Computed values

Mg2Zn2STe3 [Cm] by HSE06 → calculated E_g 2.04 eV
monoclinic Cs5K3S2Se2 [Cm], -1.2% [100] uniaxial strain by HSE06 → calculated E_g 2.78 eV
orthorhombic Pt3GeSi2 [C222] by AM05 (remark: doubtful) → calculated E_g 0.00 eV
AlP2 [P6/mmm] by HSE06 → calculated E_g 0.00 eV
SnTe [Pnma] by PBEsol (remark: doubtful: the gap is so narrow that the bands may be crossed or inverted) → calculated E_g 0.11 eV [measured: SnTe (NaCl type, Fm-3m): band gap = 0.3 eV]
tetragonal Y2Zr2GeSi [P4mm] by PBEsol → calculated E_g 0.00 eV
trigonal Hf3ZrAl2 [P-3m1], constrained to the Hf3NbAl2 lattice by HSE06 → calculated E_g 0.00 eV
Ra2LaMoO6 [Fm-3m], -1.5% biaxial strain in the (001) plane, other dimensions held by HSE06 → calculated E_g 0.00 eV